Computed values

At the HSE06 level, Ge7Si4Sn (P1) ((001) biaxial strain, ε = -1.6%) shows a calculated bandgap energy of 0.83 eV.

At the r2SCAN level, CoNi2Pd (R-3m) shows an enthalpy of formation of 0.06 eV atom⁻¹.

At the PBEsol level, PdAuCu (I4mm) shows an orientation-averaged ρλ product of 9.610 10⁻¹⁶ Ω m², a basal-plane ρλ of 9.013 10⁻¹⁶ Ω m², an out-of-plane (c-axis) ρλ product of 11.08 10⁻¹⁶ Ω m², a ν (Hill average) of 0.390, an isotropic aggregate V_P of 4.122 km/s and a v_t (polycrystal) of 1.753 km/s.

According to optB88-vdW, I4RbSTa (C2) (remark: without LO-TO splitting) has a top zone-centre optical mode of 446 cm^-1.